First-principles data

orthorhombic KMnWF6 (Pmmm); r2SCAN+U; site magnetic moment (max.): 4.23 Bohr magnetons; saturation magnetic polarisation J_s: 0.00 T; FM stabilisation energy against the most favourable competing order: -21 meV per magnetic atom
rhombohedral iron(III) chloride (R-3c); r2SCAN+U; site magnetic moment (max.): 4.01 Bohr magnetons; saturation magnetic polarisation J_s: 0.00 T; FM stabilisation energy against the most favourable competing order: -130.6 meV per magnetic atom [lab value: FeCl3 (R-3): ordered moment 4.3 μB (for Fe, 4.2 K)]
monoclinic CrNbVO6 (Pc); DFT-HSE06; site magnetic moment (max.): 2.42 Bohr magnetons; saturation magnetic polarisation J_s: 0.49 T; FM stabilisation energy against the most favourable competing order: 3 meV per magnetic atom
tetragonal Ba9Mn2O9 (I4/mmm); DFT-r2SCAN; site magnetic moment (max.): 3.73 Bohr magnetons; saturation magnetic polarisation J_s: 0.00 T; absolute DOS spin polarization at E_F: 0.0 %; FM stabilisation energy against the most favourable competing order: -98 meV per magnetic atom
Li2MnH4 (Pbam); DFT-r2SCAN; site magnetic moment (max.): 3.42 Bohr magnetons; saturation magnetic polarisation J_s: 0.00 T; FM stabilisation energy against the most favourable competing order: -31 meV per magnetic atom
CsFeTiO4 (F-43m); DFT-r2SCAN; site magnetic moment (max.): 3.63 Bohr magnetons; saturation magnetic polarisation J_s: 0.00 T; FM stabilisation energy against the most favourable competing order: -17 meV per magnetic atom
trigonal NaVWCl6 (P312); r2SCAN+U; site magnetic moment (max.): 2.49 Bohr magnetons; saturation magnetic polarisation J_s: 0.00 T; FM stabilisation energy against the most favourable competing order: -10 meV per magnetic atom
tetragonal MnZnGa (I4mm); DFT-r2SCAN; site magnetic moment (max.): 3.54 Bohr magnetons; saturation magnetic polarisation J_s: 0.00 T; absolute DOS spin polarization at E_F: 0.0 %; FM stabilisation energy against the most favourable competing order: -16 meV per magnetic atom
triclinic CsNiO2 (P-1); r2SCAN+U (remark: the magnetic order is undecided); site magnetic moment (max.): 1.80 Bohr magnetons; saturation magnetic polarisation J_s: 0.00 T; FM stabilisation energy against the most favourable competing order: -10 meV per magnetic atom
tetragonal LiCeOsSi2 (P4/nmm); DFT-r2SCAN; site magnetic moment (max.): 0.76 Bohr magnetons; saturation magnetic polarisation J_s: 0.11 T; absolute DOS spin polarization at E_F: 21 %; FM stabilisation energy against the most favourable competing order: 0.0 meV per magnetic atom
tetragonal Fe4Ni5As5 (I-4); DFT-r2SCAN; site magnetic moment (max.): 3.27 Bohr magnetons; saturation magnetic polarisation J_s: 0.93 T; absolute DOS spin polarization at E_F: 45 %; FM stabilisation energy against the most favourable competing order: 28 meV per magnetic atom
tetragonal Mn2Ni2GeAs (P-4m2); DFT-PBE; site magnetic moment (max.): 3.28 Bohr magnetons; saturation magnetic polarisation J_s: 0.93 T; absolute DOS spin polarization at E_F: 99 %; FM stabilisation energy against the most favourable competing order: 134 meV per magnetic atom
Sr2MnO3F (I4mm); DFT-r2SCAN; site magnetic moment (max.): 3.08 Bohr magnetons; saturation magnetic polarisation J_s: 0.00 T; FM stabilisation energy against the most favourable competing order: -21 meV per magnetic atom
rhombohedral NaLaTc2O6 (R32); DFT-r2SCAN; site magnetic moment (max.): 1.47 Bohr magnetons; saturation magnetic polarisation J_s: 0.00 T; FM stabilisation energy against the most favourable competing order: -324 meV per magnetic atom
TiFeSi (Ima2); DFT-PBE; site magnetic moment (max.): 0.94 Bohr magnetons; saturation magnetic polarisation J_s: 0.04 T; absolute DOS spin polarization at E_F: 11 %; FM stabilisation energy against the most favourable competing order: 1 meV per magnetic atom
LiMnN2 (I-42d); DFT-r2SCAN; site magnetic moment (max.): 1.48 Bohr magnetons; saturation magnetic polarisation J_s: 0.00 T; absolute DOS spin polarization at E_F: 0.0 %; FM stabilisation energy against the most favourable competing order: -8 meV per magnetic atom
LiMn5Au3 (Amm2); DFT-r2SCAN; site magnetic moment (max.): 4.04 Bohr magnetons; saturation magnetic polarisation J_s: 0.00 T; absolute DOS spin polarization at E_F: 0.0 %; FM stabilisation energy against the most favourable competing order: -298 meV per magnetic atom
orthorhombic Rb5Co2O7 (Fmm2); r2SCAN+U; site magnetic moment (max.): 2.84 Bohr magnetons; saturation magnetic polarisation J_s: 0.04 T
rhombohedral NiMnSe2 (R3m); r2SCAN+rVV10; site magnetic moment (max.): 4.08 Bohr magnetons; saturation magnetic polarisation J_s: 0.43 T; absolute DOS spin polarization at E_F: 62 %; FM stabilisation energy against the most favourable competing order: 10 meV per magnetic atom
hexagonal vanadium trifluoride (P6/mmm); r2SCAN+U; site magnetic moment (max.): 1.55 Bohr magnetons; saturation magnetic polarisation J_s: 0.00 T; FM stabilisation energy against the most favourable competing order: -12 meV per magnetic atom
Ni2CoGa (Fm-3m); DFT-r2SCAN; site magnetic moment (max.): 2.00 Bohr magnetons; saturation magnetic polarisation J_s: 0.00 T; absolute DOS spin polarization at E_F: 0.0 %; FM stabilisation energy against the most favourable competing order: -5 meV per magnetic atom
ScCo2Si (Fm-3m); DFT-r2SCAN; site magnetic moment (max.): 1.04 Bohr magnetons; saturation magnetic polarisation J_s: 0.00 T; absolute DOS spin polarization at E_F: 0.0 %; FM stabilisation energy against the most favourable competing order: -9.6 meV per magnetic atom
orthorhombic RbV2F6 (Imma); r2SCAN+U; site magnetic moment (max.): 2.02 Bohr magnetons; saturation magnetic polarisation J_s: 0.41 T; absolute DOS spin polarization at E_F: 100 %; FM stabilisation energy against the most favourable competing order: 11 meV per magnetic atom
monoclinic AgVF7 (C2/c); DFT-r2SCAN; site magnetic moment (max.): 0.50 Bohr magnetons; saturation magnetic polarisation J_s: 0.00 T; FM stabilisation energy against the most favourable competing order: -17 meV per magnetic atom